Calculated properties

r²SCAN run on monoclinic Cr₄Ta₂Ge₃C₃ [C2/c, monoclinic] finished: magnetization M = 0.0 μ_B/atom
HSE06 run on monoclinic CeBaBr₆ [Cc, monoclinic] finished: computed direct gap E_g^dir = 2.44 eV, computed electronic band gap E_g with SOC included = 2.35 eV
r²SCAN run on orthorhombic Ga₃Pt₅Sr [Cmcm, orthorhombic] finished: V/N = 19 Å^3/atom
r²SCAN run on trigonal Al₁₂Cu₇La₂ [P-3, trigonal] finished: spectral width of the hyperbolic regime = 0.00 eV, average interband contribution to Im(ε) in the 800–2500 nm range = 51